Computed values

Q: What does DFT (PBE) give for Sn-site Ga in TiSnS4 (titanium tin sulfide) (P2/m) (1 in 4) (remark: doubtful: it includes the strain energy of another functional's geometry)?
A: The substitution energy is -0.1 eV.

Q: What does SCAN give for Si-site P (site 3 of 5) in Sn2Ge5Si5 (Pm) (1 in 10) (remark: doubtful: it includes the strain energy of another functional's geometry)?
A: The substitution energy is 0.0 eV.

Task: estimate the DFT (PBEsol) result for B substituting for C (site 3 of 5) in SnSi4C5 (Cm) (1 in 15).
Answer: substitution energy 1.3 eV

Q: What does MACE-MPA-0+D3(BJ) (machine-learned potential) give for Cl substituting for S (site 1 of 4) in CdZn2S2Te (P3m1) (1 in 12)?
A: The substitution energy is 0.2 eV.

Q: What does DFT (PBEsol) give for C-site S in Hf4CN3 (Pm-3m) (1 in 4)?
A: The substitution energy is 1.3 eV.

Task: estimate the r2SCAN+rVV10 result for Se-site Br in Mo2S2SeTe (P3m1) (1 in 4) (remark: doubtful: it includes the strain energy of another functional's geometry).
Answer: substitution energy 1.1 eV

Q: What does TPSS give for Ba substituting for Sr in cubic SrTiO3 (Pm-3m) (1 in 8) (remark: doubtful: it includes the strain energy of another functional's geometry)?
A: The substitution energy is 0.2 eV.

Task: estimate the DFT-LDA result for Nb substituting for Zr in HfZr (P-6m2) (under -3% of biaxial strain in the (0001) plane, 1 in 18) (remark: doubtful: it includes the strain energy of another functional's geometry).
Answer: substitution energy 0.5 eV

Task: estimate the MACE-MPA-0+D3(BJ) (machine-learned potential) result for O-site S (site 2 of 5) in Cd2Zn3O5 (cadmium zinc oxide) (Cm) (1 in 15).
Answer: substitution energy 1.5 eV

Task: estimate the vdW-DF-cx result for Cd-site In (site 2 of 3) in Ba-Cd compound BaCd11 (I41/amd) (1 in 22) (remark: doubtful: it includes the strain energy of another functional's geometry).
Answer: substitution energy 0.2 eV

Q: What does DFT (r2SCAN) give for Mo-site Re (site 3 of 4) in Mo4S7Se (P3m1) (1 in 16) (remark: doubtful: it includes the strain energy of another functional's geometry)?
A: The substitution energy is 1.9 eV.

Q: What does MACE-MPA-0 (machine-learned potential) give for B-site C (next to 2 B, 3 Fe and 4 Ni) in FeNiB2 (iron nickel boride) (Pmn21) (1 in 16)?
A: The substitution energy is 1.7 eV.

Q: What does DFT (PBEsol) give for Te substituting for Se in a sheet of GaSe (1 in 18) (remark: doubtful)?
A: The substitution energy is 0.6 eV.

Q: What does r2SCAN+D3(BJ) give for Bi-site As (3-fold site) in β-BiI (C2/m) (1 in 12)?
A: The substitution energy is 0.1 eV.

Task: estimate the DFT (PBE) result for As-site Sn in Al4P2AsSb (Pm) (1 in 4).
Answer: substitution energy 2.1 eV

Task: estimate the DFT (r2SCAN) result for In-site Hg in AgInTe2 (silver indium telluride) (R-3m) (1 in 7).
Answer: substitution energy 1.0 eV

Q: What does DFT (PBE) give for Se-site Bi (next to 4 Zn) in Cd2Zn3Se3Te2 (Cm) (1 in 9) (remark: doubtful: it includes the strain energy of another functional's geometry)?
A: The substitution energy is 2.2 eV.

Task: estimate the r2SCAN+rVV10 result for W-site Bi (next to 6 Te) in WSeTe (P-6m2) (under -0.5% of biaxial strain in the (0001) plane, 1 in 8) (remark: doubtful: it includes the strain energy of another functional's geometry).
Answer: substitution energy 2.9 eV

Task: estimate the r2SCAN+rVV10 result for Sn substituting for In in InGa3As4 (Amm2) (1 in 4) (remark: doubtful).
Answer: substitution energy 1.2 eV

Q: What does DFT (PBEsol) give for vanadium-site Mo in LuVS4 (lutetium vanadium sulfide) (I41/amd) (1 in 6)?
A: The substitution energy is 1.4 eV.

Q: What does DFT (PBE) give for Ge substituting for Ga in In3GaN4 (Cm) (under +1.2% of biaxial strain in the (001) plane ({10-11} on the underlying hexagonal axes), 1 in 4)?
A: The substitution energy is 0.9 eV.

Task: estimate the r2SCAN+D3(BJ) result for Si-site Bi (site 1 of 2) in α-Si3N4 (P31c) (1 in 12) (remark: doubtful: it includes the strain energy of another functional's geometry).
Answer: substitution energy 8.4 eV

Q: What does MACE-MPA-0 (machine-learned potential) give for Sc-site Ta in CsCl-type ScCu (1 in 16)?
A: The substitution energy is 1.2 eV.

Task: estimate the DFT (PBE) result for Mo-site Ga in TaMoO4 (tantalum molybdenum oxide) (P-6m2) (1 in 4) (remark: doubtful: it includes the strain energy of another functional's geometry).
Answer: substitution energy 4.1 eV